Computed values

C14 HfAl2(10-10) surface in P63/mmc, No. 194, 13.6 Å thick film; PBE; electron work function: 3.9 eV
rhombohedral NbSSe in R3m, No. 160, isolated sheet, 1-layer slab; PBE+D3(BJ) (remark: doubtful); electron work function: 5.6 eV
BiSbTe3, Si_{Sb} center (5-fold site) in a sheet, 1 out of 6; PBE+D3(BJ) (remark: doubtful); electron work function: 3.9 eV
monoclinic Ti3MoSi2C6(100) surface in C2, No. 5, 14.5 Å thick film; r²SCAN; electron work function: 3.8 eV
orthorhombic zirconium disilicide (ZrSi2) in Cmcm, No. 63, (001) face, 3.7 Å thick film; PBEsol; electron work function: 4.2 eV [experimental value: ZrSi2 (Cmcm): work function = 3.95 eV]
α-MoCl3 in C2/m, sheet, 2 layers; LDA (remark: doubtful); electron work function: 5.3 eV
monoclinic NiPdSi2(100) surface in P21, No. 4, 9.0 Å thick film; PBEsol; electron work function: 5.0 eV
elemental silver (Ag), film, in (0001) orientation,, ca. 12 Å thick, outermost silver exchanged for gold; PBEsol; electron work function: 5.1 eV